hybrid DFT (HSE06) run on wurtzite ZnO (P63mc), Bi on Zn's site, charge +2, spin 1/2, about C3v symmetry, nucleus: Zn with 4 O at 1.93 to 2.08 Å, 2.08 Å from the atom with the most spin, mean of 3 alike finished: eQV_zz/h (⁶⁷Zn) = 24.0 MHz, nuclear quadrupole coupling asymmetry η = 0.50, Voronoi atomic spin population ρ = 0.001 electrons, N_s↑ − N_s↓ in the atom's PAW sphere = -0.001 electrons, d-orbital spin population in the atom's PAW sphere = 0.002 electrons
hybrid DFT (HSE06) run on GaN (gallium mononitride), pair made of a N vacancy and a Zn dopant on a Ga site (VN–ZnGa), charge +1, spin 1/2, about Cs symmetry, nucleus: Zn with 3 N at 1.95 to 1.96 Å, part of the defect, 3.5 Å from the atom with the most spin (remark: this charge is never the stable one) finished: eQV_zz/h (⁶⁷Zn) = 65.8 MHz, nuclear quadrupole coupling asymmetry η = 0.03, Voronoi atomic spin population ρ = 0.089 electrons, p-projected spin magnetization within the atom's PAW sphere = 0.013 electrons, d-orbital spin population in the atom's PAW sphere = 0.006 electrons